Computed values

Within rev-vdW-DF2 with HSE06 band edges, Au on the Bi site (AuBi) in Aurivillius-phase strontium bismuth tantalate (space group Cmc2_1) (Δμi = 0 for all elements, relative to the elemental phases) (remark: not checked against measurements) is found to have a formation energy with the Fermi level at midgap of 3.91 eV and a most stable charge state with the Fermi level at midgap of 0.00 e.
Within rev-vdW-DF2 with HSE06 band edges, Au on Zr's site in Pb2ZrTiO6 (space group R3m) (with the pure elements as reservoirs) (remark: not checked against measurements) is found to have a formation energy with the Fermi level at midgap of 9.32 eV and a most stable charge state with the Fermi level at midgap of -3 e.
Within rev-vdW-DF2 with HSE06 band edges, Se on the P site (SeP) in c-boron phosphide (Δμi = 0 for all elements, relative to the elemental phases) (remark: not checked against measurements) is found to have a formation energy with the Fermi level at midgap of 1.91 eV and a most stable charge state with the Fermi level at midgap of 1 e.
Within rev-vdW-DF2 with HSE06 band edges, W on the Al site (WAl) in Al2SbAs (space group P-4m2) (ordered compound, μi set to the pure elements) (remark: not checked against measurements) is found to have a formation energy with the Fermi level at midgap of 3.97 eV and a most stable charge state with the Fermi level at midgap of 1 e.
K on the Pb site (KPb) in tetragonal lead titanate (space group P4mm) (Δμi = 0 for all elements, relative to the elemental phases) was studied in rev-vdW-DF2 with HSE06 band edges (remark: not checked against measurements), where its formation energy with the Fermi level at midgap equals -1.48 eV and its most stable charge state with the Fermi level at midgap equals -1 e.
Within rev-vdW-DF2 with HSE06 band edges, interstitial Ni in gamma-InSe (space group R3m) (with the pure elements as reservoirs) (remark: a lower state may be missing; not checked against measurements) is found to have a formation energy with the Fermi level at midgap of 1.05 eV and a most stable charge state with the Fermi level at midgap of 0.00 e.
Cl on the S site (ClS) in Zn4SeS3 (space group P-43m) (ordered compound, μi set to the pure elements) was studied in r2SCAN with HSE06 band edges (remark: not checked against measurements), where its formation energy with the Fermi level at midgap equals 0.07 eV and its most stable charge state with the Fermi level at midgap equals 1 e.
Be on the Zn site (BeZn) in ordered inverse spinel zinc orthostannate (space group P4_122) (4a site, 6-fold coordinated by O, average neighbour distance 2.13 Å, with elemental reservoirs) was studied in rev-vdW-DF2 with HSE06 band edges (remark: not checked against measurements), where its formation energy with the Fermi level at midgap equals -1.79 eV and its most stable charge state with the Fermi level at midgap equals 0.00 e.